{"compound": "one Li atom on free-standing monolayer 1H-MoS2 with O substituting both S atoms of one column", "method": "r2SCAN+rVV10", "remark": "this method missed its lab check", "binding energy at the global-minimum site with respect to the free atom, positive if bound [eV]": 2.37, "ETS − E_free atom for penetration through the sheet [eV]": 3.04, "ΔE at the most stable site vs. bulk Li [eV]": -0.75, "saddle-point energy for Li permeation through the sheet, relative to bulk Li [eV]": 4.67, "energy of the most strongly bound site measured from the adatom state on the pristine sheet [eV]": -0.47, "energy relative to an adatom on the pristine sheet at the transition state for passing through [eV]": 4.95}
{"compound": "one Rh atom on an unsupported 1H-MoS2 monolayer in which a single Mo is replaced with Nb", "method": "RPBE on r2SCAN+rVV10 geometries", "remark": "the same calculation in r2SCAN+rVV10 missed its lab check", "binding energy at the global-minimum site with respect to the free atom, positive if bound [eV]": 3.15, "ETS − E_free atom for penetration through the sheet [eV]": 1.13, "energy of the most strongly bound site measured from the adatom state on the pristine sheet [eV]": -0.80, "energy relative to an adatom on the pristine sheet at the transition state for passing through [eV]": 3.48}
{"compound": "Li (single atom) / free-standing pristine 1L 1H-TaS2", "method": "RPBE on rev-vdW-DF2 geometries", "remark": "the same calculation in r2SCAN+rVV10 missed its lab check", "binding energy at the global-minimum site with respect to the free atom, positive if bound [eV]": 3.26, "ETS − E_free atom for penetration through the sheet [eV]": 1.15}
{"compound": "isolated Ni atom on substrate-free 1T-PtSe2 single layer with a cross-layer Se vacancy pair on nearest-neighbour top and bottom sites", "method": "r2SCAN+rVV10", "remark": "this method missed its lab check", "binding energy at the global-minimum site with respect to the free atom, positive if bound [eV]": 4.68, "ETS − E_free atom for penetration through the sheet [eV]": -3.56, "ΔE at the most stable site vs. bulk Ni [eV]": 0.16, "saddle-point energy for Ni permeation through the sheet, relative to bulk Ni [eV]": 1.29}
{"compound": "one Ga atom on unsupported monolayer h-BN with a di-vacancy defect", "method": "RPBE on r2SCAN+rVV10 geometries", "remark": "the same calculation in r2SCAN+rVV10 missed its lab check", "binding energy at the global-minimum site with respect to the free atom, positive if bound [eV]": 5.28, "energy of the most strongly bound site measured from the adatom state on the pristine sheet [eV]": -5.35}
{"compound": "one Ca atom on a perfect, vacancy-free 1T-PtS2 ML sheet (freestanding)", "method": "rev-vdW-DF2 on r2SCAN+rVV10 geometries", "remark": "the same calculation in r2SCAN+rVV10 missed its lab check", "binding energy at the global-minimum site with respect to the free atom, positive if bound [eV]": 2.81, "ETS − E_free atom for penetration through the sheet [eV]": 0.27}
{"compound": "one Cs atom on a perfect, vacancy-free 1T-HfSe2 ML sheet (freestanding)", "method": "r2SCAN+rVV10", "remark": "this method missed its lab check", "binding energy at the global-minimum site with respect to the free atom, positive if bound [eV]": 2.88, "ΔE at the most stable site vs. bulk Cs [eV]": -2.10}
{"compound": "single V atom on freestanding 1H-MoS2 monolayer with two adjacent S column vacancies (four S atoms missing)", "method": "RPBE on r2SCAN+rVV10 geometries", "remark": "the same calculation in r2SCAN+rVV10 missed its lab check", "binding energy at the global-minimum site with respect to the free atom, positive if bound [eV]": 4.36, "ETS − E_free atom for penetration through the sheet [eV]": -2.41, "energy of the most strongly bound site measured from the adatom state on the pristine sheet [eV]": -2.35, "energy relative to an adatom on the pristine sheet at the transition state for passing through [eV]": -0.39}